Calculated properties

Ca5RhPd4 (P4/mmm), (110) surface, 5.0 Å film / DFT (r2SCAN) / surface energy 0.82 J/m²